Task: estimate the r2SCAN+D3(BJ) result for CsCaIBr2 in P4/mmm, No. 123.
Answer: mh* (harmonic average over directions) 1.205 m_e

Task: estimate the PBEsol result for SnGeSi2O8 in Pmmm (+3% biaxial strain in the (001) plane).
Answer: mh* (harmonic average over directions) 1.454 m_e, E_strain 33.00 meV atom⁻¹ and mean in-plane normal stress in the tension-positive convention 18.05 GPa

Q: What does PBEsol give for ScCu2InO4 in P2/m, No. 10 (-3% uniaxial strain along [100]) (remark: doubtful)?
A: The mh* (harmonic average over directions) is 2.139 m_e.

Q: What does AM05 give for GeSi2 in P-3m1, No. 164?
A: The mh* (harmonic average over directions) is 0.179 m_e.

Task: estimate the LDA result for monoclinic NiP2 (-1.6% biaxial strain in the (100) plane) (remark: doubtful: the gap is so narrow that the bands may be inverted).
Answer: mh* (harmonic average over directions) 0.396 m_e

Q: What does PBE give for Ge2COS in Cc, No. 9 (+1.5% biaxial strain in the (001) plane)?
A: The mh* (harmonic average over directions) is 1.616 m_e, the E_strain is 2.609 meV atom⁻¹ and the mean in-plane normal stress in the tension-positive convention is 1.665 GPa.

Q: What does PBE give for Li2TaPO6 in P4/m, No. 83 (remark: doubtful)?
A: The mh* (harmonic average over directions) is 2.286 m_e.

Task: estimate the PBE result for PbGeSTe in Pmmn, No. 59 (on the lattice of PbSnSTe).
Answer: mh* (harmonic average over directions) 0.131 m_e

Task: estimate the PBE result for ordered Ge0.5Si2.5N4 in Pm, No. 6 (+2% uniaxial strain along [100]).
Answer: mh* (harmonic average over directions) 1.136 m_e, E_strain 3.706 meV atom⁻¹ and uniaxial stress (tension positive) 5.626 GPa

Q: What does GFN1-xTB (tight binding) give for ordered MoS0.75SeTe0.25 in P3m1, No. 156 (remark: doubtful: it relaxed to a cell whose proportions differ from the given one's by over 8%)?
A: The mh* (harmonic average over directions) is 1.059 m_e, the isotropic shear modulus μ (Hill approximation) is 26.88 GPa, the Hill Young's modulus EH is 68.66 GPa, the c11 is 137.8 GPa and the c12 is 25.39 GPa.

Q: What does WC give for BaAl2HfO6 in P4/mmm?
A: The mh* (harmonic average over directions) is 2.179 m_e.

Task: estimate the LDA result for ordered Ti0.5Zr0.5O2 in Pmmn, No. 59 (remark: doubtful).
Answer: mh* (harmonic average over directions) 1.558 m_e

Q: What does PBE+D3(BJ) give for ordered InSe0.5S0.5 in P-6m2, No. 187 (+1.6% biaxial strain in the (0001) plane) (remark: doubtful: the gap is so narrow that the bands may be inverted)?
A: The mh* (harmonic average over directions) is 0.102 m_e.

Task: estimate the WC result for Mg3PH3 in Pm-3m, No. 221.
Answer: mh* (harmonic average over directions) 0.708 m_e

Task: estimate the LDA result for LuScO2I2 in P4mm, No. 99.
Answer: mh* (harmonic average over directions) 0.623 m_e

Q: What does GLLB-SC give for ordered Cd0.25Zn0.75S0.5Se0.5 in P3m1, No. 156?
A: The mh* (harmonic average over directions) is 0.427 m_e.

Q: What does PBE give for ordered RbTa0.5Nb0.5O3 in Pmm2, No. 25 (at 20 GPa) (remark: doubtful)?
A: The mh* (harmonic average over directions) is 1.346 m_e.

Task: estimate the PBEsol result for rock-salt RbI in Fm-3m, No. 225.
Answer: mh* (harmonic average over directions) 1.054 m_e

Task: estimate the PBE result for InGa5P6 in Cm, No. 8.
Answer: mh* (harmonic average over directions) 0.237 m_e

Task: estimate the PBE+D3(BJ) result for ordered WS1.25Te0.75 in Pm, No. 6 (at 3 GPa).
Answer: mh* (harmonic average over directions) 1.111 m_e

Task: estimate the PBEsol+D3(BJ) result for CdZnSSe in P3m1 (-0.75% biaxial strain in the (0001) plane).
Answer: mh* (harmonic average over directions) 0.287 m_e

Task: estimate the LDA result for a two-dimensional structure of ordered In0.5Ga0.5S (remark: doubtful).
Answer: mh* (harmonic average over directions) 2.295 m_e

Task: estimate the PBEsol result for Pb2SnHfO6 in R3m (-3% uniaxial strain along [11-20]) (remark: doubtful).
Answer: mh* (harmonic average over directions) 0.947 m_e

Q: What does r2SCAN give for YSc2InN4 in P2/m, No. 10 (-1% uniaxial strain along [001])?
A: The mh* (harmonic average over directions) is 0.432 m_e, the E_strain is 1.340 meV atom⁻¹ and the uniaxial stress (tension positive) is -3.296 GPa.

Task: estimate the PBE result for monoclinic HfO2 (+2% uniaxial strain along [010], other dimensions held) (remark: doubtful).
Answer: mh* (harmonic average over directions) 2.458 m_e

Task: estimate the PBE result for NaBiO3 in R3c (remark: doubtful).
Answer: mh* (harmonic average over directions) 6.361 m_e

Task: estimate the LDA (VWN) result for Sc2BiO4I in P4/mmm.
Answer: mh* (harmonic average over directions) 0.851 m_e

Task: estimate the PBE result for ZnGeN2 in Pna2_1, No. 33 (on the lattice of ZnSiN2).
Answer: mh* (harmonic average over directions) 0.555 m_e

Q: What does PBE+D3(BJ) give for K2Se3 in Cmc2_1, No. 36?
A: The mh* (harmonic average over directions) is 1.089 m_e.

Q: What does vdW-DF-cx give for CdZnAs4 in F222?
A: The mh* (harmonic average over directions) is 0.221 m_e.

Task: estimate the PBE+D3(BJ) result for ordered InSe0.25S0.75 in P3m1, No. 156.
Answer: mh* (harmonic average over directions) 0.224 m_e, isotropic shear modulus μ (Hill approximation) 15.73 GPa, Hill Young's modulus EH 40.01 GPa, c11 70.80 GPa and c12 23.34 GPa

Task: estimate the PBEsol+D3 result for Ga3PO7 in R3m, No. 160 (+3% biaxial strain in the (0001) plane).
Answer: mh* (harmonic average over directions) 2.938 m_e